Simulation summary

crystal	symmetry	case	functional	remark	result
tetragonal Ni7GaP2(100) surface	I4/mmm	7.2 Å thick layer	WC	-	theoretical E_gap 0.00 eV
perovskite LuGaO3	Pnma	-	LDA	-	theoretical Eg^dir 3.842 eV
CaPt2Ga2	-	film, in (100) orientation,, film thickness ~8 Å, plane indexed on the ordered lattice, Ba replacing the outermost Ca atoms	PBEsol	-	average nearest-neighbour interatomic distance 2.632 Å; thickness excluding van der Waals radii 6.610 Å; substituent–host NN distance in the slab 3.293 Å
orthorhombic MnAu2	Pnma	Mn-site Zn, 1 in every 8 substituted	AM05	doubtful: it includes the strain energy of another functional's geometry	ΔE_sub -0.70 eV
tetragonal HfPd4In3	I4/mmm	neutral Pd-on-Hf antisite defect, pure-element reservoirs, 32-atom supercell	PBEsol	doubtful	defect formation energy 1.08 eV
orthorhombic AlBN2	Imm2	B-site In (site 3 of 3), In doping level: 12.5%	r2SCAN+D3(BJ)	-	average nearest-neighbor distance at the 3-coordinate dopant site 2.102 Å; change in average atomic volume -3.392 %
monoclinic ordered In0.5Ga0.5S(100) surface	C2/c	11.7 Å thick layer	HSE06	doubtful: it includes the strain energy of another functional's geometry	surface energy 0.03 J/m²
alpha-vanadia	-	-	PBEsol+DMFT	-	largest long-lived d-shell local moment in the paramagnetic state 0.042 μ_B; largest instantaneous d-shell moment m_inst 1.463 μ_B
CrFe17Ga6	C2	-	PBEsol	doubtful	near-Fermi-level density of states (DOS, window half-width ≈ 0.4 eV) 0.834 states/eV per atom; spin polarisation of the electronic states near the Fermi level -8.84 %; largest atomic spin magnetic moment 2.184 μ_B
rhombohedral Bi2AsSe	R-3m	neutral missing Bi atom, 28-atom supercell	BLYP	-	near-Fermi-level density of states (DOS, window half-width ≈ 0.4 eV) 0.439 states/eV per atom
orthorhombic Ti2NbVO8(010) surface	Imm2	9.8 Å thick layer	HSE06	doubtful	theoretical E_gap 0.78 eV
cubic MgPtNiAl	F-43m	-	HSE03	-	theoretical E_gap 0.00 eV
trigonal VSnS3Te	P3m1	neutral S-on-Sn antisite defect, 24-atom supercell	LDA	-	near-Fermi-level density of states (DOS, window half-width ≈ 0.4 eV) 0.459 states/eV per atom; spin polarisation of the electronic states near the Fermi level 66.12 %; net spin magnetic moment per cell 4.557 μ_B; largest atomic spin magnetic moment 1.462 μ_B
monoclinic sodium hexafluoroscandate(001) surface	P2_1/c	4.1 Å thick layer	PBEsol	-	theoretical Eg^dir 5.929 eV
UTi2O6	C2/m	Bi substituting for Ti, 1 in 8	PBEsol	-	a-axis length 10.21 Å; length of lattice vector b 3.750 Å; cell parameter along the c axis 6.839 Å; average nearest-neighbor distance at the 6-coordinate dopant site 2.274 Å; change in average atomic volume 3.894 %
Zr4Zn2In5	P2/m	-	PBEsol	-	near-Fermi-level density of states (DOS, window half-width ≈ 0.4 eV) 0.481 states/eV per atom; Hill shear modulus 58.36 GPa; E_VRH 146.7 GPa; polycrystalline Poisson's ratio ν (Hill average) 0.257; longitudinal wave speed cL in a polycrystal 4.731 km/s; polycrystalline transverse sound velocity 2.706 km/s
Cs2TaBr2I4	C2/m	-	vdW-DF2	-	near-Fermi-level density of states (DOS, window half-width ≈ 0.2 eV) 0.976 states/eV per atom
rhombohedral Zr3N2(11-20) surface	R3m	8.0 Å thick layer	LDA	-	theoretical E_gap 0.00 eV
Chevrel-phase Mo6TlS8	-	S-site Se (3-fold site), 1 in every 16 substituted	r2SCAN	-	ΔE_sub 0.54 eV
tetragonal Rh3Si	I4/mcm	Si-site Al, 1 in every 8 substituted	WC	-	near-Fermi-level density of states (DOS, window half-width ≈ 0.4 eV) 0.909 states/eV per atom
tetragonal La2FeAlO6(100) surface	I4/m	8.1 Å thick layer	PBEsol	not the ground state	electron affinity 4.50 eV
trigonal diiron silicide	P-3m1	-	CHGNet 0.3.0 (machine-learned potential)	-	volume per atom 10.8 Å^3/atom
D024 ZrPd3(0001) surface	-	11.5 Å thick layer	PBEsol	-	surface energy 1.91 J/m²
orthorhombic Pd2Pt2SiGe	Imma	-	HSE06	-	volume per atom 15.4 Å^3/atom